DFT results

formula & symmetry & case & theory & ionization potential [eV] \\
\hline
Bi$_{4}$SSe$_{5}$ & C2/m, monoclinic & two-dimensional crystal, 1L nanosheet & HSE06@PBE & 6.23 \\